First-principles data

| Formula | Symmetry | Case | Functional | Mean atomic volume [Å³ per atom] |
|---|---|---|---|---|
| Cd3Zn3S2Se4 | P3m1 | -0.8% uniaxial strain along [1-100] | PET-OMat-S (machine-learned potential) | 25 |
| ordered Sn0.7Si0.3 | R3m | - | PET-OMAD-S (machine-learned potential) | 30 |